DFT results

With r²SCAN, we obtain for Cd_Zn (site 2 of 2) in cation-ordered wurtzite N4WZn3 (site fraction 1/12) a ΔE_sub of 1.04 eV.
With r²SCAN+SOC, we obtain for Hg_Tl in I4In2RbTl [P2/m] (site fraction 1/4) (remark: doubtful: it includes the strain energy of another functional's geometry) a ΔE_sub of 1.47 eV.
With PBEsol, we obtain for In substituting for Zn (next to 4 Al, 4 Ta and 4 Zn) in Ta2Zn3Al3 [Pmmm] (1 in 12) a ΔE_sub of 1.04 eV.
Calculations on Cd_Mg (next to 8 Au and 6 Mg) in Au5Mg4Y [P4/mmm] (site fraction 1/16) with PET-OMat-S (machine-learned potential) yield a ΔE_sub of 0.77 eV.